Rh3Ru [Pm-3m] was studied in PET-OMat-S (machine-learned potential), where its lowest optical phonon at the zone centre (negative if imaginary) equals 161.3 cm⁻¹.
Sn2PtSe6 [P-31m] (-0.75% biaxial strain in the (0001) plane) was studied in rev-vdW-DF2, where its lowest optical phonon at the zone centre (negative if imaginary) equals 48.92 cm⁻¹.
Within DFT-LDA, Sb2Al3As5 [I-4m2] (3 GPa) is found to have a lowest optical phonon at the zone centre (negative if imaginary) of -31.77 cm⁻¹.
calcium peroxide (CaO2) [Cmcm] was studied in PET-OMat-S (machine-learned potential), where its lowest optical phonon at the zone centre (negative if imaginary) equals 39.26 cm⁻¹.
Within GGA-PBEsol, GeSi3 [Cm] is found to have a lowest optical phonon at the zone centre (negative if imaginary) of 80.94 cm⁻¹.
Within GGA-PBEsol, Ta2CSb [P6_3/mmc] is found to have a lowest optical phonon at the zone centre (negative if imaginary) of 63.09 cm⁻¹.
Y3PdNiCuAl3 [P-6] was studied in GGA-PBEsol, where its lowest optical phonon at the zone centre (negative if imaginary) equals 109.3 cm⁻¹, its resistivity from phonons at 300 K (in the basal plane) equals 51.88 μΩ cm, its resistivity from phonons at 300 K (along c) equals 27.42 μΩ cm, its electron-phonon coupling constant λ equals 0.401 and its electrons' mean free path at 300 K equals 4.130 nm.
Within HSE, PtRu [P4/mmm] (under +4.5% shear between [100] and [001]) is found to have a lowest optical phonon at the zone centre (negative if imaginary) of 146.8 cm⁻¹.
ScMn2Si2 [I4/mmm] was studied in MACE-MPA-0 (machine-learned potential), where its lowest optical phonon at the zone centre (negative if imaginary) equals 155.0 cm⁻¹.
AlGa2Y2N5 [R3m] was studied in r²SCAN, where its lowest optical phonon at the zone centre (negative if imaginary) equals -25.70 cm⁻¹.
NbTaHfC2 [Imm2] ((001) in-plane biaxial strain of +2%) was studied in r²SCAN, where its lowest optical phonon at the zone centre (negative if imaginary) equals 116.0 cm⁻¹.
Within r²SCAN, NbRu5 [Cmmm] (on the lattice of NbNi5) is found to have a lowest optical phonon at the zone centre (negative if imaginary) of 210.6 cm⁻¹.
Within DFT-LDA, SnO [Pmn21] (+2% biaxial strain in the (001) plane, other dimensions held) (remark: doubtful: it relaxed to a cell whose proportions differ from the given one's by over 8%) is found to have a lowest optical phonon at the zone centre (negative if imaginary) of 99.53 cm⁻¹.
GaSnCsF6 [P1] (-3.6% [001] uniaxial strain) was studied in GGA-PBEsol, where its lowest optical phonon at the zone centre (negative if imaginary) equals 47.02 cm⁻¹.
Within GFN1-xTB (tight binding), HfSi4C5 [P3m1] is found to have a lowest optical phonon at the zone centre (negative if imaginary) of 54.60 cm⁻¹.
Within r²SCAN, Mg2CdZnSe4 [Cm] (-0.8% biaxial strain in the (001) plane) is found to have a lowest optical phonon at the zone centre (negative if imaginary) of 43.88 cm⁻¹, a mean electronic relative permittivity of 5.187 and a long-wavelength refractive index (mean over directions) of 2.277.
Within GGA-PBEsol, ZnRh3Ag2 [P4/mmm] is found to have a lowest optical phonon at the zone centre (negative if imaginary) of 73.75 cm⁻¹.
Rh2In2Sn [P-3m1] (-1.5% biaxial strain in the (0001) plane) was studied in GGA-PBEsol, where its lowest optical phonon at the zone centre (negative if imaginary) equals 118.3 cm⁻¹.
Within r²SCAN+D3(BJ), TaTiMoS6 [P3m1] is found to have a lowest optical phonon at the zone centre (negative if imaginary) of 22.39 cm⁻¹.
Within HISS, RuO2 [P42/mnm] (-2.25% biaxial strain in the (001) plane) is found to have a lowest optical phonon at the zone centre (negative if imaginary) of 193.1 cm⁻¹.
Pt5TiP [P4/mmm] (under +1.5% shear between [110] and [001]) was studied in r²SCAN, where its lowest optical phonon at the zone centre (negative if imaginary) equals 69.31 cm⁻¹.
Within r²SCAN, V2WMo [Fm-3m] (at 3 GPa) is found to have a lowest optical phonon at the zone centre (negative if imaginary) of 197.0 cm⁻¹.
Within DFT-LDA, ZnCsSb [F-43m] is found to have a lowest optical phonon at the zone centre (negative if imaginary) of 90.48 cm⁻¹.
SnLu4C2Sb [P-6m2] was studied in r²SCAN, where its lowest optical phonon at the zone centre (negative if imaginary) equals 41.82 cm⁻¹.
Within r²SCAN, SnGe4 [Imma] ((100) in-plane biaxial strain of -1.2%) is found to have a lowest optical phonon at the zone centre (negative if imaginary) of 51.01 cm⁻¹.
Within r²SCAN, Pb2ZnMgAs4 [I-4] (-1.2% [100] uniaxial strain) is found to have a lowest optical phonon at the zone centre (negative if imaginary) of 48.32 cm⁻¹.
alpha-bismuth(III) selenide (-1.2% [11-20] uniaxial strain) was studied in r²SCAN+D3(BJ), where its lowest optical phonon at the zone centre (negative if imaginary) equals 40.13 cm⁻¹.
Within MACE-MPA-0 (machine-learned potential), Ga2Au2MgBa [P-3m1] is found to have a lowest optical phonon at the zone centre (negative if imaginary) of 47.66 cm⁻¹.
Within HSE, CrTa5 [P-3m1] is found to have a lowest optical phonon at the zone centre (negative if imaginary) of 100.2 cm⁻¹.
Al2InNSb2 [Cm] (at the lattice parameters of InGa2NSb2) was studied in GGA-PBEsol, where its lowest optical phonon at the zone centre (negative if imaginary) equals 44.06 cm⁻¹.
Within HSE, SrAlSn [P-6m2] is found to have a lowest optical phonon at the zone centre (negative if imaginary) of -37.31 cm⁻¹.
Within SevenNet-0 (machine-learned potential), Ta2Ca3O8 [R-3m] is found to have a lowest optical phonon at the zone centre (negative if imaginary) of -78.89 cm⁻¹.